Computed values

According to r2SCAN meta-GGA, Cu₅NbPt₆ in Cmmm has a volume per atom of 14.0 Å³ per atom.
At the r2SCAN meta-GGA level, AlNi₁₆Sr₂ in R3m shows a volume per atom of 12.9 Å³ per atom.